Simulation summary

| crystal | symmetry | system | measured | functional | remark | CBM effective mass [m_e] |
|---|---|---|---|---|---|---|
| hexagonal ZnTiO3 | - | - | - | HSE06 | - | 2.75 |
| InS | Pnnm | +1.5% uniaxial strain along [100] | unstrained InS (orthorhombic, Pnnm): electron mass = 0.4 m_e | TASK | - | 0.62 |
| ordered AgAlSe0.5S1.5 | C2/m | - | - | r2SCAN | - | 0.54 |
| C13H6Se12 | P-1 | - | - | r2SCAN+D3(BJ) | - | 1.82 |
| C5H8NO3PS | P21/c | at 4.5 GPa | - | TASK | doubtful | 6.48 |
| Lu2Ge2O5 | P-3m1 | - | - | SG4 | - | 0.34 |
| melilite-type Ba2CdGe2O7 | - | in the Ba2CuGe2O7 lattice | - | PBEsol | - | 0.38 |
| Rb2KAg3Sb2 | R-3m | (10-10) in-plane biaxial strain of +2% | - | PBEsol | - | 0.31 |
| cubic KNbO3 | - | at 16 GPa | - | LAK | - | 0.42 |
| C6H5I2N | P212121 | (010) in-plane biaxial strain of +2% | - | r2SCAN+D3(BJ)-ATM | - | 1.75 |
| LiLa2FeO6 | R-3 | +1.5% [0001] uniaxial strain | - | HISS | not the ground state | 1.46 |
| MgAl2SnO6 | P-3m1 | - | - | r2SCAN | - | 0.45 |
| Li3La3Pd2PtSi3 | Imm2 | on the lattice of Li3Sc3Pd2PtSi3 | - | AM05 | doubtful | 0.61 |
| KInI3 | R3 | - | - | r2SCAN | - | 0.39 |
| Sn2SeTe | Cm | - | - | r2SCAN+rVV10 | - | 0.18 |
| C16H4Cl4P4 | P-1 | - | - | HSE06+D3(BJ) | doubtful | 1.40 |
| Y3ScO6 | R-3 | (10-10) in-plane biaxial strain of +2.25% | - | r2SCAN | - | 0.57 |
| C8H9NTe | P-1 | - | - | PBEsol | - | 1.14 |
| ordered BiInSe1.5Te1.5 | R3m | - | - | r2SCAN+rVV10 | - | 0.26 |
| C8H9NOS | P-1 | at 1.5 GPa | - | HSE06+D3 | doubtful | 3.48 |
| Sr3NiN2O | P4/mmm | - | - | PBEsol | doubtful: the gap is so narrow that the bands may be inverted | 2.83 |
| Cs6TeSO8F2 | F-43m | +3% equibiaxial strain in (111), other strain components zero | - | r2SCAN | - | 0.89 |
| ZnGaNO | Pca21 | -1.5% uniaxial strain along [100] | - | PBEsol | - | 0.16 |
| Na5AuCl4 | C2/m | - | - | PBEsol | doubtful | 0.55 |